Calculated properties

Ca<sub>2</sub>TiWO<sub>6</sub> in P2<sub>1</sub>/c was studied in r2SCAN+U, where its net magnetic moment μ equals 0.0 Bohr magnetons per atom.
Within diffusion Monte Carlo on cohesion (with LDA's fixed nodes), SiH in P-3m1 is found to have an atomisation energy per atom calculated with diffusion QMC of 3.48 eV/atom.